DFT results

## orthorhombic ZnGeN2 (Pna21)
DFT (r2SCAN) results
temperature coefficient of the band gap at 300 K: -0.38 meV/K
band gap ZPR: -243 meV
vibrational correction to the energy gap at 300 K including zero-point motion: -301 meV
ΔE_g (0 K → 300 K): -58 meV
average electronic dielectric constant: 5.50